TiN(111) capped by a complete NH layer occupying the next N layer's sites, reaction N-Ti(NEtMe)3* + NH3 → N-Ti(NH2)(NEtMe)2* + HNEtMe (co-reactant's ligand exchange; following N-H* + Ti(NEtMe)4 → N-Ti(NEtMe)3* + HNEtMe; the grafted Ti is bonded to one N of the surface), surface cell area 0.93 nm² by r²SCAN+rVV10 → length of the newly formed Ti-N bond in the product 1.98 angstrom, length of the newly formed H-N bond in the product 1.02 angstrom